When hexagonal YGa2 (10-11) on trigonal Sc2C (01-11) is calculated with r²SCAN+rVV10, the ideal work of separation is 1.98 J m-2, the shortest film–substrate distance is 2.06 Å and the work function of YGa2 minus that of Sc2C is 1.00 eV.

We ran dielectric-dependent PBE0 on the a-LaPO4/Ge interface (remark: a learned potential made the glass; this method failed its lab check) and found that its calculated energy gap of the insulator is 7.496 eV.

When cubic LiBr (100) on hexagonal YCuO2 (10-10) is calculated with r²SCAN+rVV10, the ideal work of separation is 0.57 J m-2, the shortest film–substrate distance is 1.84 Å and the interfacial dipole shift is -0.05 eV.

We ran r2SCAN meta-GGA on a Ti5Si3/AlAs (110) Schottky contact and found that its γ_int is 1.06 J m-2.

We ran r²SCAN+rVV10 on Fd-3m YRh2(110) on Pm-3m RuAl(110) and found that its ideal work of separation is 4.00 J m-2, its shortest film–substrate distance is 2.36 Å and its work function of YRh2 minus that of RuAl is -0.65 eV.

We ran r²SCAN with HSE06 band edges on a Nb3Pt/Ga2AsSb (001) Schottky contact (remark: this method failed its lab check) and found that its n-SBH is 0.07 eV and its p-SBH is 0.34 eV.

When the tetragonal CuAlTe2 (103)/tetragonal AgAlSe2 (103) heterointerface, lattice match 3 is calculated with r²SCAN+rVV10 (remark: not checked against measurements), the VBO (CuAlTe2 relative to AgAlSe2) is 1.08 eV and the CBO (CuAlTe2 relative to AgAlSe2) is 0.87 eV.

We ran r²SCAN+rVV10 on cubic RuSe2 (100) on tetragonal SnO (001) and found that its ideal work of separation is 0.53 J m-2, its shortest film–substrate distance is 2.76 Å and its interfacial dipole shift is 0.54 eV.

When I-42d AgGaSe2(110) on I-42d CdGeAs2(110), fit 3 is calculated with r²SCAN+rVV10 with HSE06 band edges (remark: this method missed its lab check), the VBO (AgGaSe2 relative to CdGeAs2) is -0.71 eV and the CBO (AgGaSe2 relative to CdGeAs2) is 0.23 eV.

When a Pd3P/O-terminated diamond (110) Schottky contact is calculated with r²SCAN with HSE06 band edges (remark: this method failed its lab check), the n-SBH is 3.27 eV and the p-SBH is 2.03 eV.

We ran r²SCAN+rVV10 with dielectric-dependent hybrid r²SCAN band edges on the cubic GaP (110)/cubic ZnSe (110) heterointerface and found that its VBO (GaP relative to ZnSe) is 0.57 eV.

When the tetragonal AgAlS2 (101)/tetragonal ZnSiAs2 (101) heterointerface is calculated with r²SCAN+rVV10 with dielectric-dependent hybrid r²SCAN band edges (remark: this method missed its lab check), the VBO (AgAlS2 relative to ZnSiAs2) is -1.26 eV and the CBO (AgAlS2 relative to ZnSiAs2) is 0.78 eV.